Computed values

Crystal	Symmetry	System	Functional	Theoretical bandgap [eV]	experiment
ZrSSe	C2/m	ultrathin sheet, 1 layer	HSE06@PBE	1.52	ZrSSe (P-3m1): band gap = 1.46 eV (single crystal, n-type, approximate)
YScN2	P4/mmm	(110) face, 21.3 Å film	DFT-HSE06	1.01	-